Crystal; Space group; Theory; Result
Na4PbCe3S8; R-3m; DFT-r2SCAN; net magnetization 0.04 μ_B/atom
(Cl3)(AsF6); P21/c; r2SCAN+rVV10; energy separation between the two highest valence bands 0.00 eV
MgRh2In2; Imma; DFT-r2SCAN; volume 18.8 A^3/atom
Ti3Al2Sn; Cmmm; DFT-r2SCAN; "shortest Al–Al distance 2.76 Å; shortest Ti–Ti distance 2.82 Å; first-neighbor distance r(Ti–Sn) 2.90 Å"
Rh4GaSi3; R3; DFT-r2SCAN; "occupation n_3p per Si atom 2.6; occupied Si 3p band center relative to the Fermi level -4.81 eV"
suanite (magnesium pyroborate); -; DFT-HSE06; "theoretical smallest direct gap 7.24 eV; theoretical E_gap with SO coupling 7.21 eV"
Yb2PdGe6; Amm2; DFT-r2SCAN; "⟨q_Bader⟩(Yb) 1.44 e; ⟨q_Bader⟩(Pd) -0.87 e; ⟨q_Bader⟩(Ge) -0.33 e"
C8H8CuN6O4; P21/c; DFT-HSE06; highest Cu on-site moment magnitude within atom-centered spheres 0.68 μ_B
Sr2LuRhO6; P21/c; DFT-r2SCAN; Rh magnetic moment 0.92 μ_B
Ac3PaP2N8; P-3m1; DFT-r2SCAN; energy separation between the two highest valence bands 0.00 eV
Sc8P3OS3; R-3m; DFT-r2SCAN; "V_zz(S) 1.53 ×10²¹ V/m²; asymmetry parameter of the electric field gradient at S 0.00; S NQCC (absolute value) 2.56 MHz; max. NQR freq. (S) 1.28 MHz"
Ni4Zn; I4/m; DFT-r2SCAN; "ε′(633 nm) -12; ε″(633 nm) 20"